rhombohedral C3 Ge5 Pb1 Si7 in #160, at 4 GPa by HSE12 → D(E) averaged from about 0.4 eV below to about 0.4 eV above EF 0.037 states/eV per atom
Sb4MnSe8 in R-3m by rev-vdW-DF2 (remark: doubtful: it includes the strain energy of another functional's geometry) → enthalpy of formation -0.2 eV atom⁻¹